Computed values

Crystal, Symmetry, Case, Method, Remark, Calculated band gap [eV], measured
rock-salt KCl, Fm-3m, "(001) surface, 15.6 Å film", DFT-HSE06, -, 6.25, bulk KCl (Fm-3m): band gap 8.4 eV (direct)
NbP2 (niobium diphosphide), "C2/m, no. 12", "(100)-oriented surface, film 11.6 angstroms in thickness", DFT-HSE06, -, 0.00, -
HfPt2Se5Te, Cm, -, optB88-vdW, doubtful: the gap is so narrow that the bands may be crossed or inverted, 0.02, -
TiMoFe2 intermetallic, "P4/mmm, no. 123", "(110)-oriented surface, film 8.3 angstroms in thickness", DFT-PBE, -, 0.00, -
AlNi intermetallic, -, "(110) slab, approximately 10 Å thick", DFT-r2SCAN, -, 0.00, -
zinc-blende gallium nitride, "F-43m, no. 216", "(110)-oriented surface, film 7.9 angstroms in thickness", HSE06@PBE, -, 2.76, "bulk GaN (cubic, F-43m): band gap 3.3 eV"
Sn2SiGeS8, C2, -, DFT-PBEsol, -, 1.56, -
ferroelectric LiNbO3, R3c, "(11-20) surface, 7.6 Å film", HSE06@PBE, -, 4.63, bulk LiNbO3 (R3c): optical gap 3.78 eV
Sn6Ge8SiC5, Pm, -, DFT-PBEsol, -, 0.00, -
Sn2PtS3Se3, "Cm, no. 8", "freestanding sheet, layer number N = 1", DFT-r2SCAN, -, 1.26, -
potassium magnesium arsenide KMgAs, "P6_3mc, no. 186", "(11-20)-oriented surface, film 6.7 angstroms in thickness", HSE06@PBE, -, 1.35, -
aluminum indium oxide AlInO3, "R3c, no. 161", "(11-20)-oriented surface, film 7.7 angstroms in thickness", HSE06@PBE, -, 3.30, -